SevenNet-0 (machine-learned potential) predicts that the point defect As_{Sb} (next to 4 Ga) in Ga3AlSb4 (Amm2) (substitution level 1/16) has a substitutional energy of -0.31 eV.

hybrid DFT (HSE06) gives the point defect Ga_{In} (next to 4 P) in In3Al3P5Sb (Pm) (substitution level 1/6) (remark: doubtful: it includes the strain energy of another functional's geometry) a substitutional energy of -0.18 eV.

hybrid DFT (HSE06) predicts that the point defect F_{N} in Ca4Pd2N (I4/mmm) (substitution level 1/5) has a substitutional energy of -4.39 eV.

TM predicts that the point defect Sb_{Bi} in Pd3Bi2MnO8 (P-1) (substitution level 1/4) (remark: doubtful: it includes the strain energy of another functional's geometry) has a substitutional energy of 0.21 eV.

DFT (LDA) predicts that Sn substituting for Nb (site 1 of 4) in Nb6WIr (Amm2) (1 in 24) (remark: doubtful: it includes the strain energy of another functional's geometry) has a substitutional energy of 0.52 eV.

DFT (r2SCAN) gives the point defect Au_{W} in W2C (P-31m) (substitution level 1/18) a substitutional energy of 2.56 eV.

vdW-DF-cx gives the point defect Sb_{Te} in CuAlSeTe (Cc) (substitution level 1/8) (remark: doubtful: it includes the strain energy of another functional's geometry) a substitutional energy of 1.26 eV.

r2SCAN+D3(BJ) predicts that the point defect Zr_{Sc} in LiSc2RuO6 (P21/c) (substitution level 1/8) (remark: not the ground state; doubtful: it includes the strain energy of another functional's geometry) has a substitutional energy of -0.59 eV.